Calculated properties

| Compound | Symmetry | Case | Method | Remark | Result |
|---|---|---|---|---|---|
| ScTiCo<sub>2</sub>Si<sub>2</sub> | No. 11 | - | DFT (r2SCAN) | - | mass density 5.37 g/cm³; atomisation energy per atom 5.34 eV per atom; Fermi-level density of states 0.297 per eV per atom |
| ThCuGeN (102) surface | No. 129 | - | DFT (r2SCAN) | - | non-dissociative NH<sub>3</sub> adsorption energy with the r2SCAN functional -0.92 eV |
| CdGa<sub>2</sub>O<sub>4</sub> (10-11) surface | No. 166 | - | DFT (r2SCAN) | - | ionization potential (IP) 5.94 eV |
| Ta<sub>2</sub>Co<sub>2</sub>AlSb (001) surface | No. 122 | non-spin-polarized | r2SCAN+rVV10 | may be polar | surface formation energy 2.94 J/m^2 |